Computed values

[r²SCAN + Boltzmann transport with a constant mean free path] Ca1 Ga2 Ni1 (Cmcm), r2SCAN structure, axes a < c < b (remark: this method missed its lab check; the bands' parts of the mean Hall coefficient nearly cancel, so unequal scattering could change even its sign): ordinary weak-field Hall coefficient at 295 K (negative if electron-like) (field along a) = -0.315 ×10⁻¹⁰ m³/C, ordinary weak-field Hall coefficient at 295 K (negative if electron-like) (field along b) = 2.78 ×10⁻¹⁰ m³/C, ordinary weak-field Hall coefficient at 295 K (negative if electron-like) (field along c) = -1.02 ×10⁻¹⁰ m³/C, ordinary weak-field Hall coefficient at 295 K (negative if electron-like) (averaged over directions) = 0.482 ×10⁻¹⁰ m³/C